{"formula": "a-InGaZnO₄ model prepared by cooling at 270 K/ps", "case": "O atom (bonded to 1 In and 2 Zn; 2.59 Å from the defect) at interstitial H (charge -1; as H on metal; nearest metals In at 1.8 Å, Zn at 2.1 Å, In at 2.8 Å, Ga at 3.1 Å and Zn at 3.3 Å)", "xc": "HSE06 on r2SCAN geometries", "remark": "such values missed their lab check; a learned potential made the glass; usually not the lowest form at this charge; includes a lasting rearrangement of the glass", "¹⁷O C_Q [MHz]": 5.27}